First-principles data

## CsHSe in R3m, (11-20) surface, 8.4 Å film
r2SCAN meta-GGA results
electron affinity: 1.37 eV

## ZrSnO4 in C2/c, (001) surface, 3.8 Å film
r2SCAN+rVV10 results
electron affinity: 3.70 eV

## SrO2 in Immm, (010) surface, 10.9 Å film
HSE06 hybrid DFT results
electron affinity: 1.53 eV

## H4Al2Si2O9 in P1, sheet, 1 layer
HSE06+D3 results
remark: doubtful
electron affinity: 3.75 eV

## Rb5H3Cl2 in C2/m, (010) surface, 8.7 Å film
r2SCAN meta-GGA results
remark: doubtful: the cells may differ in a second way, such as a distortion that only some of them made, so their differences needn't come from the stated change
electron affinity: 0.44 eV

## Ga2AlB2P5 in Cm, (010) surface, 3.5 Å film
HISS results
electron affinity: 3.69 eV

## AgBr4ClPb2(100) surface in C2/m, slab thickness = 5.9 Å
MS1 results
electron affinity: 3.51 eV

## KNa2P(100) surface in Pmmn, slab thickness = 14.7 Å
PBEsol+D3(BJ) results
electron affinity: 2.48 eV